Calculated properties

Compound  Space group  System  Method  Result
zinc-blende InSb  F-43m  Sn on Sb's site  DD-RSH-CAM  distance between Sn and its nearest neighbor In in the 0 charge state 2.76 Å; Δr(Sn) from the lattice site, q = 0 0.00 Å
zinc blende indium(III) arsenide  F4̄3m  Sn incorporated on the As sublattice  HSE06  distance between Sn and its nearest neighbor In in the +1 charge state 2.72 Å; Δr(Sn) from the lattice site, q = +1 0.02 Å; distance between Sn and its nearest neighbor In in the 0 charge state 2.69 Å; Δr(Sn) from the lattice site, q = 0 0.01 Å; distance between Sn and its nearest neighbor In in the -1 charge state 2.69 Å; Δr(Sn) from the lattice site, q = -1 0.03 Å
In₄AsP₃  P4̄3m  Sn incorporated on the P sublattice, atomically ordered alloy  r2SCAN+rVV10  distance between Sn and its nearest neighbor In in the +1 charge state 2.80 Å; Δr(Sn) from the lattice site, q = +1 0.01 Å; distance between Sn and its nearest neighbor In in the 0 charge state 2.74 Å; Δr(Sn) from the lattice site, q = 0 0.03 Å; distance between Sn and its nearest neighbor In in the -1 charge state 2.70 Å; Δr(Sn) from the lattice site, q = -1 0.00 Å